{"formula": "AuAl3", "sg": "#139", "xc": "MACE-MPA-0 (machine-learned potential)", "ΔHf [eV/atom]": -0.10}
{"formula": "GaAl2P3", "sg": "#44", "xc": "PBEsol", "wavenumber of the lowest-lying optical phonon at the Brillouin zone centre (negative if imaginary) [1/cm]": 112.2}
{"formula": "W2Mo2Se7Te", "sg": "#6", "case": "under biaxial strain of -0.75% in the (100) plane", "xc": "rev-vdW-DF2", "directional harmonic mean hole mass ⟨1/mh*⟩⁻¹ [m0]": 1.069, "strain energy Es [meV atom⁻¹]": 1.616, "average of the two in-plane principal stresses (tension taken as positive) [GPa]": -1.561}
{"formula": "V2WTiO8", "sg": "#6", "case": "at the lattice parameters of Nb2WTiO8", "xc": "LDA", "magnetization M [Bohr magnetons per atom]": 0.29}
{"formula": "Er2Mn6P3", "sg": "#141", "xc": "PBE", "a-axis lattice constant [Å]": 3.853, "c-axis lattice parameter [Å]": 42.80}
{"formula": "TaCu5", "sg": "#182", "xc": "PET-MAD-S 1.6 (machine-learned potential)", "ΔHf [eV/atom]": 0.16}
{"formula": "TaSiC2", "sg": "#115", "case": "at the lattice parameters of VSiC2", "xc": "LDA", "calculated Eg [eV]": 0.00}
{"formula": "MoRu", "sg": "P-6m2", "case": "+2% uniaxial strain along [11-20]", "xc": "PBEsol", "mean atomic volume [A^3/atom]": 14.4}
{"formula": "RuCo3Si4", "sg": "R3", "xc": "PBEsol", "a-axis lattice constant [Å]": 6.319, "c-axis lattice parameter [Å]": 7.795, "D_calc [g/cm3]": 7.212, "mean nearest-neighbour distance [Å]": 2.305, "shortest Ru–X distance (X in the first shell) [Å]": 2.364, "longest Ru–neighbour distance in the first coordination sphere [Å]": 2.786}
{"formula": "Mg2ZnO3", "sg": "P-3m1", "case": "-2.4% uniaxial strain along [0001]", "xc": "RPBE+D4", "strain energy Es [meV atom⁻¹]": 4.931, "uniaxial tensile stress (negative in compression) [GPa]": -6.794}
{"formula": "Ti3C2Cr", "sg": "#194", "xc": "PBE", "mean density of states in a window of roughly ±0.4 eV centred on EF [states/eV per atom]": 0.554, "spin polarization near the Fermi level [%]": 5.44, "largest local magnetic moment (spin contribution) [Bohr magnetons]": 2.079}
{"formula": "TmMn4Cu3O12", "sg": "#204", "xc": "PBE+U", "mean atomic volume [A^3/atom]": 10.1}